Simulation summary

[r²SCAN] trigonal CaYCu₂Sn₂ (P3̄m1): N(EF) including spin-orbit coupling = 0.49 per eV per atom
[r²SCAN] rhombohedral ordered Sr₀.₅Ca₀.₅Au₂In (R3̄m): N(EF) including spin-orbit coupling = 0.40 per eV per atom
[r2SCAN+rVV10] monoclinic Tl₃Sc₂PaTe₆ (C2/m): N(EF) including spin-orbit coupling = 0.41 per eV per atom
[r²SCAN] tetragonal HfRh₂IrB (P4/mmm): N(EF) including spin-orbit coupling = 0.04 per eV per atom, atomisation energy per atom including spin-orbit effects = 6.59 eV/atom
[r²SCAN] hexagonal Hf₃FeAl₃Si₂ (P6̄2m): N(EF) including spin-orbit coupling = 0.52 per eV per atom, atomisation energy per atom including spin-orbit effects = 5.31 eV/atom
[r²SCAN] trigonal Sc₂HfN₃ (P3̄m1): N(EF) including spin-orbit coupling = 0.17 per eV per atom, atomisation energy per atom including spin-orbit effects = 6.88 eV/atom
[r²SCAN] CoIrPd (I4mm): N(EF) including spin-orbit coupling = 0.79 per eV per atom
[r²SCAN] hexagonal Ta₂AuC (P6₃/mmc): N(EF) including spin-orbit coupling = 0.49 per eV per atom
[r²SCAN] orthorhombic Au₄Sn₃Bi (Cmmm): N(EF) including spin-orbit coupling = 0.45 per eV per atom
[r²SCAN] orthorhombic La₂AuZn (Pmma): N(EF) including spin-orbit coupling = 0.75 per eV per atom
[r²SCAN] Sr4RhAu (P4/mmm): N(EF) including spin-orbit coupling = 0.17 per eV per atom
[r²SCAN] LiThPt (P4/nmm): N(EF) including spin-orbit coupling = 0.40 per eV per atom
[r2SCAN+rVV10] NaAg2OsCl8 (P2/m): N(EF) including spin-orbit coupling = 0.24 per eV per atom
[r²SCAN] hexagonal CeAuSn (P6₃/mmc): N(EF) including spin-orbit coupling = 0.30 per eV per atom
[r2SCAN+rVV10] Sc3Bi2As (Fddd): N(EF) including spin-orbit coupling = 0.17 per eV per atom
[r²SCAN] tetragonal Mn₂CoPt₉ (P4/mmm): N(EF) including spin-orbit coupling = 0.77 per eV per atom, atomisation energy per atom including spin-orbit effects = 5.15 eV/atom